MoTe₂ (molybdenum(IV) telluride) in P2₁/m, monoclinic, free-standing 2D crystal, layer number N = 1; r²SCAN+D3(BJ) (remark: doubtful: the average over energy may be far from the value at the Fermi level itself, and can even change the other way); electronic density of states near the Fermi level (within about 0.2 eV) 0.171 states/eV per atom
stannite Cu2ZnSiS4 in I-42m, Au substituting for Zn, 1 in 4; HSE06; calculated maximum gap around the Fermi energy 2.314 eV; calculated HOMO-LUMO gap 0.000 eV [measured: undoped Cu2ZnSiS4 (α, orthorhombic): band gap = 3.04 eV]